## glassy InGaZnO4, O atom (bonded to 2 In and 2 Zn; 2.77 Å from the defect) at interstitial H (charge -1; as H on metal; nearest metals In at 1.8 Å, In at 2.0 Å, Ga at 2.7 Å, Zn at 2.7 Å and Zn at 3.0 Å)
LAK on r2SCAN geometries results
remark: such values missed their lab check; a learned potential made the glass; usually not the lowest form at this charge; includes a lasting rearrangement of the glass; the sign means little, as η is near 1
nuclear quadrupole coupling constant C_Q of ¹⁷O: -3.29 MHz